Task: estimate the r2SCAN ΔSCF on r2SCAN+rVV10 geometries result for a C atom (in C5H7HfO2; bonded to H, 2 C and Hf; one of 5 alike) of the adsorbed product of the step O-Hf(C5H5)(NMe2)(OH)* + H2O → O-Hf(C5H5)(OH)2* + HNMe2 (earlier: HfCp(NMe2)3 binds at O-H and loses NMe2 as HNMe2, then H2O replaces the grafted group's NMe2 with OH, releasing HNMe2) on α-cristobalite SiO2(101) with 4.9 Q³ silanols/nm² (coverage 0.61 per nm²) (remark: its lab check passed, but had no case like this; the product may have lower forms).
Answer: core-level C 1s binding energy (from the vacuum level of the adsorbate-free surface, calibrated to one measured line) 290.51 eV